Computed values

formula; space group; case; functional; remark; result
Li2Ti3O7; P21/m; -; HSE06 hybrid DFT; -; theoretical band gap 4.89 eV
SrMg3O4; No. 221; (100) face; r2SCAN meta-GGA; perhaps lowered by a distortion; surface energy 0.26 J/m²